DFT results

Calculations on MgHgGa2Al2S6Se2 (P1, No. 1) with r2SCAN meta-GGA yield a mixing enthalpy with respect to P1 HgGaAlS3Se and P1 MgGaAlS3Se of 0.231 meV/atom.